DFT results

Formula  Symmetry  System  Theory  ⁶⁹Ga nuclear quadrupole coupling eQV_zz/h [MHz]  Voronoi atomic spin population ρ [electrons]
wurtzite GaN  P63mc  interstitial Ni, charge +2, spin 1, about C3v symmetry, nucleus: Ga with 4 N at 1.84 to 2.06 Å and 1 Ni at 2.29 Å, 2.29 Å from the atom with the most spin, mean of 3 alike  r2SCAN on HSE06 geometries  -51.7  -0.005
beta-Ga2O3  -  O self-interstitial, charge +1, spin 1/2, about C1 symmetry, nucleus: Ga with 4 O at 1.83 to 1.88 Å, 2.84 Å from the atom with the most spin  DD-PBE0 on HSE06 geometries  19.2  -0.001
InGaZnO4  P2/m  F on O's site next to interstitial F, Ga and Zn ordered in rows, charge +1, spin 1/2, on the O site with 2 Ga and 2 Zn at a mean 1.99 Å, about C1 symmetry, nucleus: Ga with 4 O at 1.81 to 1.86 Å, 1.81 Å from the atom with the most spin  PBEsol on HSE06 geometries  9.05  -0.005